[HSE12] Ge4SeSTe2, freestanding sheet (remark: doubtful: it includes the strain energy of another functional's geometry): mixing enthalpy ΔH_mix with respect to Ge2SeTe and Ge2STe in the same 2D structure = 0.142 meV per atom